[PBE+U] CsFe₂F₇ (I4/mcm): volume = 16.3 Å³ per atom
[PBE0@PBE] GeBi₂Se₂Te₂, 2D form (remark: doubtful): electron affinity χ = 4.69 eV
[PET-OMat-S (machine-learned potential)] Li₃Co₂NiO₆ (C2/m), -0.8% biaxial strain in the (001) plane: volume = 8.3 Å³ per atom
[hybrid DFT (HSE06)] Ba3ZrTi2O9 (P4mm), at 20 GPa: calculated Eg^dir = 3.450 eV
[GFN1-xTB (tight binding)] C₅Si₇ (P3m1), at 4.5 GPa: volume = 12.5 Å³ per atom
[DFT (PBEsol)] SrBiO₂I (Cmcm), +0.5% biaxial strain in the (010) plane: static k value = 13.9
[r²SCAN+D4] Ga₇As₃Sb₄ (Cm) (remark: doubtful: it includes the strain energy of another functional's geometry): formation energy = -0.29 eV atom⁻¹
[PBE+D3(BJ)] WS2 (P63/mmc), +3% biaxial strain in the (0001) plane, other dimensions held: softest optical mode frequency at q = 0 (negative if unstable) = 25.26 cm-1, average electronic part of the relative permittivity = 11.88 [experiment: unstrained WS2 (3R, R3m): electronic permittivity 6.8 (along c, from reflectance at 0.83 um, at liquid-nitrogen temperature)]
[WC] PbSnP₂ (P-6m2) (remark: doubtful: it includes the strain energy of another functional's geometry): formation energy = 0.16 eV atom⁻¹
[Tersoff (force field)] Ge₅Si (Imm2), -0.75% biaxial strain in the (001) plane: volume = 21.9 Å³ per atom
[DFT-LDA] Ga₄Te₂SeS (P3m1) (remark: without LO-TO splitting): maximum zone-center phonon frequency (no LO-TO splitting) = 303 cm-1
[DFT (PBE)] ZrSiC2 (P63mc): formation energy = -0.04 eV atom⁻¹
[DFT (PBEsol)] chalcopyrite ZnSiAs₂, -2% biaxial strain in the (100) plane (remark: doubtful): static k value = 14.3
[DFT (PBE)] Sr2TiSnO6 (P4/mmm), +6.75% shear strain between [110] and [001] (remark: doubtful): direction-averaged hole mass mh (harmonic mean) = 1.157 m₀
[GLLB-SC] cubic BaTiO3 (Pm-3m), +1% uniaxial strain along [110] (remark: doubtful): direction-averaged hole mass mh (harmonic mean) = 1.347 m₀
[DFT (PBE)] Li₂Pb (Fd-3m), on the lattice of Ga2Pb (remark: without LO-TO splitting): maximum zone-center phonon frequency (no LO-TO splitting) = 396 cm-1
[DFT (r2SCAN)] CdZnSe₂ (P-4m2): volume = 25.5 Å³ per atom
[DFT (PBE)] CdCoF₄ (Cmmm), +4.5% shear strain between [001] and [100]: net magnetization = 0.50 Bohr magnetons per atom
[DFT-LDA] BaCaHfTiO₆ (I-4), -3% biaxial strain in the (001) plane: a = 5.386 Å, c-axis length = 8.214 Å, D_calc = 6.965 g/cc, ⟨dNN⟩ = 2.065 Å, minimum distance from Ti to its nearest neighbors = 1.906 Å, distance from titanium to the furthest atom in its first coordination sphere = 2.021 Å
[DFT (PBE)] CoBr₂, 2D form: electron affinity χ = 5.71 eV
[DFT (PBEsol)] Co₃PdB₂ (Fmm2), +3% uniaxial strain along [001]: distance from cobalt to the furthest atom in its first coordination sphere = 2.744 Å, mean strain normal to the load axis = -1.102 %
[MACE-MPA-0 (machine-learned potential)] TiSiO₄ (P2), +3% biaxial strain in the (010) plane: volume = 17.0 Å³ per atom
[r²SCAN+rVV10] PbSiO₃ (Cmcm): Voigt–Reuss–Hill shear modulus = 79.16 GPa, VRH Young's modulus = 199.5 GPa, Poisson's ratio (Voigt–Reuss–Hill average) = 0.260, aggregate compressional wave velocity VP = 5.351 km/s, transverse elastic wave velocity in the polycrystal = 3.046 km/s [experiment: PbSiO3 (amorphous): Young's modulus 44.08 GPa]
[PET-OMat-S (machine-learned potential)] W₆Cr₇ (R-3m), +0.75% biaxial strain in the (0001) plane: volume = 13.9 Å³ per atom